Calculated properties

At the r²SCAN+D4 level, C₅H₃I₂N [#42] (at 3 GPa) shows a me* of 0.73 m0.